ordinary-density a-SiO2 constructed with a bond-switching algorithm, one CO molecule, static geometry at the minimum-energy site of one simulation cell, centre 3.27 Å from the closest atom of the guest-free glass, closest contact C···O = 3.09 Å by r2SCAN+rVV10 (remark: the glass is a bond-switching model) => net Bader charge on the molecule 0.00 e, bond distance within the molecule 1.136 Å, displacement of the most displaced atom of the amorphous host 0.03 Å, glass deformation energy E_def 0.00 eV